compound, space group, case, functional, remark, substitution energy [eV]
Ca2AuCu, P4/mmm, "Ag-on-Cu substitution (Ag_{Cu}), 1 of 8 replaced", TM, doubtful: it includes the strain energy of another functional's geometry, -0.57